{"compound": "reaction MoOF4(g) + 3 CH3CH2OH(g) → Mo(s) + 3 CH3CHO(g) + H2O(g) + 4 HF(g)", "method": "CCSD(T) with measured sublimation enthalpies", "reaction enthalpy at 298 K [eV]": 1.70}